{"compound": "Ba2CaTe3", "space_group": "P-3m1", "system": "Li_{Ca}", "method": "r2SCAN+rVV10 with HSE06 band edges", "remark": "further charges may be stable", "transition level above valence band (0/-1) [eV]": 0.35, "transition level below conduction band (0/-1) [eV]": 1.83}
{"compound": "holmium orthoarsenate (HoAsO4)", "space_group": "I4_1/amd", "system": "O_{i}", "method": "HSE06 hybrid DFT", "remark": "4f levels left out", "transition level above valence band (+2/+1) [eV]": 0.43, "transition level below conduction band (+2/+1) [eV]": 5.64, "transition level above valence band (+1/0) [eV]": 1.38, "transition level below conduction band (+1/0) [eV]": 4.69, "transition level above valence band (0/-1) [eV]": 3.32, "transition level below conduction band (0/-1) [eV]": 2.76}
{"compound": "defect chalcopyrite zinc aluminum selenide", "system": "N_{Se}", "method": "HSE06 hybrid DFT", "transition level above valence band (+1/0) [eV]": 0.31, "transition level below conduction band (+1/0) [eV]": 2.98, "transition level above valence band (0/-1) [eV]": 0.81, "transition level below conduction band (0/-1) [eV]": 2.49}
{"compound": "ZnBeTe2", "space_group": "Pmn21", "system": "Te on Zn's site", "method": "r2SCAN+rVV10 with HSE06 band edges", "transition level above valence band (-1/-2) [eV]": 1.41, "transition level below conduction band (-1/-2) [eV]": 1.16}